DFT results

Q: What does ωB97M-V/C-PCM//B3LYP-D4 give for the aqueous oxidation of the Ge-Si bond of GeH3-SiH3 (a cluster model of SiGe) by peracetic acid with HF (3 further explicit waters, etchant at 1 mol/L, its parts already together, one-step oxidation) (remark: this method missed its lab check; ωB97M-V's barriers for Ge and SiGe are far above those from measured etch rates)?
A: The Gibbs energy barrier at 25 °C (largest rise from the reactants or any minimum reached first) is 132.5 kJ/mol and the log10 of the Eyring rate per bond in s⁻¹ (25 °C, 1 mol/L of preassociated etchant) is -10.4.

Task: estimate the r2SCAN+rVV10 result for a surface O atom (bonded to H and Hf, and to Si of the adsorbate; accepting an H bond from O; level with the adsorbate-free surface's top heavy atom) beside intact adsorbed SiF2 on amorphous HfO2 with 6.7 OH per nm² (coverage 0.84 per nm²) (remark: one small patch, and a learned potential made the glass).
Answer: bond length O-H 0.96 Å, bond length O-Hf 2.27 Å, bond length O-Si (to the adsorbate) 1.79 Å and hydrogen-bond length from H to its acceptor (accepted from O) 2.03 Å

Task: estimate the DFT (r2SCAN) result for a vacancy of O next to interstitial H in tetragonal SrTiO3 (space group I4/mcm) (charge +1, Cs but nearly C2v symmetry, atom: the defect's H, with 2 Ti and 2 Sr as neighbours) (remark: the perfect host has unstable modes in r2SCAN; the H fills the vacancy).
Answer: on-site force constant (stiffest axis, with all other atoms held) 5.71 eV/Å², on-site force constant (middle axis, with all other atoms held) 2.69 eV/Å², on-site force constant (softest axis, with all other atoms held) 2.65 eV/Å² and harmonic zero-point energy with H less that with D 53 meV

Q: What does r2SCAN+rVV10//rev-vdW-DF2 give for splitting of chemisorbed SiBr3CH3 into adsorbed SiBr2CH3 and a bromine adatom on Si-terminated Mo5Si3(110) (remark: the same calculation in rev-vdW-DF2 missed its lab check; DFT didn't follow the whole path)?
A: The energy of the transition state relative to the gas-phase reactant is -0.03 eV.

Q: What does PBEsol with a finer k-mesh on r2SCAN+rVV10 geometries give for a ferroelectric Pca2_1 Hf0.5Zr0.5O2(001) film sandwiched between Au(111) electrodes under short-circuit conditions (8 cation planes in the ordered alloy film, lattice mismatch taken up by straining the fcc gold, sharp-interface monodomain model, polarization relative to the cubic fluorite parent) (remark: the same calculation in r2SCAN+rVV10 missed its lab check; an electrode reconstructed; includes any change in the interface's bonding)?
A: The change in the electron barrier on polarization switching (pointing away from the electrode minus toward it) is -0.10 eV.

Q: What does r2SCAN on HSE06 geometries give for magnesium on the silicon site adjacent to the lithium interstitial (Mg_Si–Li_i) in α-quartz silica (space group P3_221) (charge +1, spin 1, about C2 symmetry, nucleus: Si with 4 O at 1.60 to 1.64 Å, 3.3 Å from the atom with the most spin, mean of 2 alike) (remark: the ground state is unsure; the isotropic part lacks core polarization)?
A: The isotropic ²⁹Si hyperfine coupling a is 0.81 MHz and the axial ²⁹Si hyperfine coupling b (A∥ = a + 2b) is -0.25 MHz.

Task: estimate the DD-PBE0 on HSE06 geometries result for carbon on the nitrogen site adjacent to oxygen on the nitrogen site (C_N–O_N) in w-aluminum nitride (charge -1, spin 1/2, about Cs symmetry, nucleus: Al with 4 N at 1.86 to 1.91 Å, 3.11 Å from the atom with the most spin, mean of 2 alike) (remark: this charge is never the stable one).
Answer: quadrupole coupling eQVzz/h of ²⁷Al -3.37 MHz and net spin on the atom (in its Voronoi cell) 0.011 electrons

Task: estimate the HISS result for a boron antisite on the nitrogen site (B_N) in cubic boron nitride (total magnetic moment 0 μB for q = +4 and 1 μB for q = +3) (remark: one charge is never the lowest (negative U); an unsure charge correction; this method missed its lab check).
Answer: transition level above valence band (+4/+3) 1.18 eV and transition level below conduction band (+4/+3) 5.47 eV